Calculated properties

When an extra C atom in amorphous W4N (in one cell, at the most stable site, with nearby atoms W 2.05, W 2.06, W 2.15, W 2.17, W 2.31, W 2.36 Å away, without zero-point energy) is calculated with DFT (r2SCAN) (remark: not checked against measurements; the glass itself settled at a site, which makes this unsure; a cell of the glass isn't fully settled; a most stable site has a host atom moved to another place, and a lower one may have been missed; a learned potential made the glass), the heat of solution per atom at the most favorable site, relative to diamond is -0.69 eV.